First-principles data

CoSi2 (Fm-3m), free-standing 1.24 nm thick (100) film, conduction along [011] at 300 K, decomposed by atomic-sphere projection, ordered array of 7.1 nitrogen adatoms per nm² on the upper face of 9 atomic layers ending in silicon on both sides; r²SCAN; fraction of the ballistic conductance carried by layer 6 from the top (Co): 18.0 %; fraction of the ballistic conductance carried by layer 7 from the top (Si): 5.2 %; fraction of the ballistic conductance carried by layer 8 from the top (Co): 27.4 %; fraction of the ballistic conductance carried by layer 9 from the top (Si): 14.1 %
NiSi2 (Fm-3m), free-standing 4.04 nm thick (111) film, 39 atomic layers, both faces Si-terminated and cut 0.78 Å above the next Ni layer, 300 K, current along [10-1], by projection on atomic spheres; r²SCAN; fraction of the ballistic conductance carried by layer 19 from the top (Si): 1.4 %; fraction of the ballistic conductance carried by layer 20 from the top (Ni): 5.0 %; fraction of the ballistic conductance carried by layer 21 from the top (Si): 1.4 %; fraction of the ballistic conductance carried by layer 22 from the top (Si): 1.4 %; fraction of the ballistic conductance carried by layer 23 from the top (Ni): 4.9 %; fraction of the ballistic conductance carried by layer 24 from the top (Si): 1.4 %
Pt (Fm-3m), free-standing 4.98 nm thick (111) film, 22 monolayers, 300 K, transport along [10-1], projected onto atomic spheres; GGA-PBEsol; ballistic conductance projected onto layer 1 from the top, normalized to the total: 4.1 %; ballistic conductance projected onto layer 2 from the top, normalized to the total: 4.9 %; ballistic conductance projected onto layer 3 from the top, normalized to the total: 4.6 %; ballistic conductance projected onto layer 4 from the top, normalized to the total: 4.5 %; ballistic conductance projected onto layer 5 from the top, normalized to the total: 4.5 %; ballistic conductance projected onto layer 6 from the top, normalized to the total: 4.5 %
RhAl (Pm-3m), free-standing 1.84 nm diameter [100] nanowire, wire stoichiometry Al30Rh30, 60-atom 1D unit cell, axial current, 300 K, resolved by projection on spheres around the atoms; r²SCAN; G_undercoordinated/G_total (ballistic): 64.0 %
Ru (P63/mmc), free-standing 0.64 nm thick (0001) film, 3 monolayers, 300 K, transport along [11-20], projected onto atomic spheres; r²SCAN; ballistic conductance projected onto layer 1 from the top, normalized to the total: 38.1 %; ballistic conductance projected onto layer 2 from the top, normalized to the total: 23.9 %
CuAl2 (I4/mcm), free-standing 3.11 nm thick (110) film, 29 atomic layers, symmetric Al termination, as-cut d12 = 1.35 Å to the subsurface Al layer, T = 300 K, I ∥ [001], atomic-sphere projection; r²SCAN; fraction of the ballistic conductance carried by layer 7 from the top (Cu): 7.6 %; fraction of the ballistic conductance carried by layer 8 from the top (Al): 1.5 %; fraction of the ballistic conductance carried by layer 9 from the top (Al): 3.1 %; fraction of the ballistic conductance carried by layer 10 from the top (Al): 1.5 %; fraction of the ballistic conductance carried by layer 11 from the top (Cu): 7.8 %; fraction of the ballistic conductance carried by layer 12 from the top (Al): 1.6 %
W (Im-3m), free-standing 1.11 nm thick (100) film, 7 monolayers, 300 K, transport along [001], projected onto atomic spheres; r²SCAN (remark: the relaxation wasn't fully converged; magnetic here, unlike the bulk, perhaps spuriously; functionals differ widely on its moments); ballistic conductance projected onto layer 1 from the top, normalized to the total: 29.9 %; ballistic conductance projected onto layer 2 from the top, normalized to the total: 7.0 %; ballistic conductance projected onto layer 3 from the top, normalized to the total: 10.7 %; ballistic conductance projected onto layer 4 from the top, normalized to the total: 4.8 %
MoP (P-6m2), free-standing 0.84 nm thick (10-10) film, 6 atomic layers, unlike faces with the top one P-terminated, with 9.7 N atoms/nm² adsorbed in an ordered layer on the top face, 300 K, current along [0001], by projection on atomic spheres; r²SCAN (remark: the adsorbed layer is unstable against desorbing as molecules); fraction of the ballistic conductance carried by the adsorbed N atoms: 10.1 %; fraction of the ballistic conductance carried by layer 1 from the top (P): 11.8 %; fraction of the ballistic conductance carried by layer 2 from the top (Mo): 25.0 %; fraction of the ballistic conductance carried by layer 3 from the top (P): 1.3 %; fraction of the ballistic conductance carried by layer 4 from the top (Mo): 14.1 %; fraction of the ballistic conductance carried by layer 5 from the top (P): 2.4 %